| compound | space group | theory | result |
|---|---|---|---|
| Zn6K2O7 | P42/mnm | DFT-r2SCAN | gap slope with pressure 18.4 meV/GPa; calculated gap slope with log volume -1.83 eV; calculated least direct gap slope with log volume -1.83 eV; hydrostatic bulk modulus 99.4 GPa |
| NiCo | Pmma | DFT-r2SCAN | interband ε2 (0.5 eV) 25; interband ε2 (0.75 eV) 29; interband ε2 (1 eV) 35; interband ε2 (1.25 eV) 41; interband ε2 (1.5 eV) 43; interband ε2 (2 eV) 29 |
| Pb3Se2I2 | C2/m | r2SCAN+rVV10 | hole mass (along b) 0.21 m_e; hole mass (normal to the bc plane) 0.79 m_e; hole mass (along c) 1.1 m_e |
| CePbK2S4 | P2/m | r2SCAN+rVV10 | hole mass (at 8° from a) 0.47 m_e; hole mass (along b) 1.4 m_e; hole mass (at 8° from the normal to the ab plane) 3.6 m_e |